Fe7Ga [I4/mmm]
functional: r²SCAN+DMFT at 600 K with a fixed double counting
DMFT magnetic-ion character of the band-edge states (lesser of the two edge values, 0 if there is no gap or a broad band defines it): 0.00 %
mean long-time local moment on iron in dynamical mean-field theory: 1.63 μB

As2Te5 [Fdd2]
functional: r²SCAN+rVV10
net magnetization: 0.00 Bohr magnetons per atom